{"formula": "amorphous InGaZnO4 of low density (5.53 g/cm³)", "case": "O atom (bonded to 1 In and 2 Zn; to 2 In and 2 Zn without the defect; 3.35 Å from the defect) at interstitial H (charge +1; as a hydroxyl; nearest metals In at 2.6 Å, Ga at 2.6 Å, In at 3.0 Å, Ga at 3.0 Å and Zn at 3.5 Å)", "xc": "HSE06 on r2SCAN geometries", "remark": "such values missed their lab check; a learned potential made the glass; includes a lasting rearrangement of the glass", "C_Q (e²qQ/h) of ¹⁷O [MHz]": 2.95}